Simulation summary

With DFT (r2SCAN), we obtain for rock-salt VH in Fm$\bar{3}$m a heat of formation of -0.2 eV/atom.

Calculations on A15 Nb3Si in Pm-3n with DFT (r2SCAN) yield a heat of formation of -0.4 eV/atom.

With DFT (r2SCAN), we obtain for Sr3Ca3(BO3)4 in R32 a heat of formation of -3.1 eV/atom.

Calculations on LaNaO$_{2}$ in R$\bar{3}$m with DFT (r2SCAN) yield a heat of formation of -2.9 eV/atom.